| compound | case | theory | remark | result |
|---|---|---|---|---|
| amorphous Si3N4 slab terminated by NH2 (4.3 nm⁻²) and NH (4.3 nm⁻²) | C atom (in C9H10O2Ru; bonded to 3 H and C) of reacted RuCpEt(CO)2 (inserted into a surface Si-N bond), coverage = 0.86/nm2 | r2SCAN+rVV10 | one small patch, and a learned potential made the glass; the surface is metastable, as it has a lower form; other products may be lower | shortest C-H bond distance 1.09 Å; largest bonded C–H distance 1.10 Å; carbon–carbon bond length 1.52 Å; vertical offset Δz from the highest non-H atom of the pre-adsorption surface 2.3 Å |
| amorphous InGaZnO4 (cooled at 3 K/ps) | O atom (bonded to 1 In, 1 Ga and 1 Zn; 3.17 Å from the defect) at interstitial H (charge +1; as a hydroxyl; nearest metals Zn at 2.4 Å, Zn at 2.5 Å, In at 2.6 Å, In at 2.8 Å and Ga at 3.3 Å) | DFT-r2SCAN | not checked against measurements; a learned potential made the glass; without the cell's charged background, about 0.2 eV higher per unit of positive charge; with the core hole its sign may differ | initial-state O 1s core-level binding energy shift relative to the O average in the defect-free film 0.35 eV; initial-state O 1s core-level binding energy shift relative to the same atom in the defect-free structure 0.02 eV |
| Si vacancy near the interface of SiO2 on Si(001) under 1.5% biaxial compression | Δz = 7.7 Å into Si from interface 1, site with coordination 4 (all Si) | DFT-HSE06 | one site in one model; shallow levels aren't counted | stable charge state q for E_F = E_V (Si) 0.00 e; stable charge state with the Fermi level at the conduction band minimum of Si -2 e |
| dissociative attachment of a free electron to an isolated BeCl molecule producing Be and Cl⁻ | - | PBE0-D3(BJ)//ωB97X-D3(BJ) | not checked against measurements | thermodynamic energy threshold E_thr at 0 K 0.63 eV |
| a-SiO_x with x = 1.5 (simulation cell: Si44O66) | reaction Si-Si + NH3 → Si-NH2 + H-Si of one molecule with one Si-Si bond, at one 2.36 Å bond picked for a low product, with the attacked Si bonded to 2 O and 2 Si, and the leaving Si to 2 O and 2 Si at angles of 97°, 115° and 117° to the bond | r2SCAN+rVV10 | the glass is a bond-switching model; other bonds change too | ΔZPE‡ relative to the separated gas molecule and glass host -0.03 eV |
| Ir(CH2CHCH2)2 on the (111) surface of iridium | - | rev-vdW-DF2 | this method missed its lab check | formation energy referenced to solid Ir and gas-phase CH4 and H2 4.64 eV |
| non-crystalline Ga-Zn oxide of metal composition Ga:Zn = 5:1 | O atom (bonded to 3 Ga; 3.25 Å from the defect) at an O vacancy holding one H (charge -1; as H on metal; the missing O was bonded to 2 Ga and 2 Zn; nearest metals Ga at 1.4 Å, Ga at 1.7 Å, Ga at 2.1 Å, Ga at 3.0 Å and Ga at 3.6 Å) | LAK on r2SCAN geometries | such values missed their lab check; a learned potential made the glass; metals trap two of the electrons, and in HSE06 such forms are almost never as stable as charge +1; the sign means little, as η is near 1 | ¹⁷O QCC (C_Q) -4.03 MHz |
| gaseous AuBr3 | name: gold tribromide | binary-encounter-Bethe (BEB) theory on Hartree-Fock orbitals with an ωB97M-V threshold | not checked against measurements; its ionization threshold is unsure; Hartree-Fock's electronic state may differ from DFT's | Maxwellian EII rate coefficient at kT_e = 2 eV 4.1e-16 m³/s; Maxwellian EII rate coefficient at kT_e = 3 eV 3.6e-15 m³/s; Maxwellian EII rate coefficient at kT_e = 5 eV 2.4e-14 m³/s; Maxwellian EII rate coefficient at kT_e = 10 eV 1.2e-13 m³/s |